r²SCAN+D3(BJ)-ATM+SOC run on hexagonal Ge3Zr5 in #193 finished: electronic density of states near the Fermi level (within about 0.4 eV) = 0.496 states/eV per atom
DFT (LDA) run on Zr4CN3 in P-1 finished: electronic density of states near the Fermi level (within about 0.4 eV) = 0.293 states/eV per atom